Simulation summary

WC predicts that YSc2InN4 [Pmmm] (+2.25% biaxial strain in the (010) plane) has a computed minimum direct band gap of 0.545 eV.

HSE06 hybrid DFT predicts that Al2PAs [Pmc21] has a computed minimum direct band gap of 2.504 eV.

DD-r2SCANH predicts that rhombohedral YScO3 [#161] has a computed minimum direct band gap of 7.282 eV.

GW (G0W0 from r2SCAN) predicts that orthorhombic CdZnO2 [#26] has a computed minimum direct band gap of 0.974 eV.

r2SCAN-L predicts that rhombohedral ScIn3GaN5 [#160] has a computed minimum direct band gap of 0.581 eV.

evGW0@r2SCAN predicts that trigonal InAlN2 [#156] (+1% biaxial strain in (11-20), no Poisson relaxation) has a computed minimum direct band gap of 1.991 eV. When Al0.5In0.5N (alloy, wurtzite, P63mc) is measured, the optical gap is 2.56 eV (film, sputtered on sapphire, degenerate n-type 10^20-10^21 cm-3, Burstein-Moss shifted).

evGW@r2SCAN gives rhombohedral BiAuTe2 [#166] a computed minimum direct band gap of 1.590 eV.

TASK gives hexagonal CsScO2 [#194] a computed minimum direct band gap of 4.339 eV.

HSE06 hybrid DFT gives LiNbO3-type MgSiO3 (under 4.5 GPa pressure) a computed minimum direct band gap of 7.901 eV. In experiments on MgSiO3 (enstatite, Pbca) at ambient pressure, the band gap is 8.8 eV (300 K, normal-incidence specular reflectance).

HSE06 hybrid DFT predicts that rhombohedral KIrS2 [#160] has a computed minimum direct band gap of 2.423 eV.

HSE06 hybrid DFT predicts that chalcopyrite AgGaS2 has a computed minimum direct band gap of 2.249 eV. Experiment gives it a band gap of 2.6 eV (chalcopyrite, direct, approximate).

HSE06 hybrid DFT gives trigonal InGa4AlSb6 [#156] (-4.5% [11-20] uniaxial strain) a computed minimum direct band gap of 0.317 eV, an energy relative to the unstrained structure of 17.38 meV per atom and a uniaxial stress (+ tensile, − compressive) of -4.268 GPa.